Q: What does r²SCAN give for ScPd2Sn2 [#59] (temperature: 1270, phases: melt)?
A: The AIMD melt density at 1270 K is 7.50 g/cm3, the atom-averaged self-diffusivity in the molten state at 1270 K from first-principles molecular dynamics is 1.8 10⁻⁵ cm²/s and the AIMD DOS at E_F of the melt at 1270 K is 0.50 per eV and atom.

Task: estimate the r2SCAN+DMFT at 600 K with a fixed double counting, paramagnetic result for YCo2Si [#62] (double counting: fixed, bands: r2scan, kelvin: 600).
Answer: DMFT bandgap E_g in the PM phase 0.0 eV, DMFT quasiparticle mass enhancement m*/m_b 1.46, linear specific-heat coefficient γ (DMFT, per f.u.) 16.4 mJ/(mol K²), largest long-lived local moment of the paramagnet along a single axis from dynamical mean-field theory 0.28 μ_B and largest unscreened (instantaneous) local moment along one axis within DMFT 1.38 μ_B